Simulation summary

r2SCAN+D3(BJ) predicts that trigonal S3 Se3 Sn2 Ta1 (P3m1, No. 156) (at the lattice parameters of TaPt₂S₃Se₃) has an average DOS within approximately ±0.2 eV of the Fermi level of 0.218 states/eV per atom.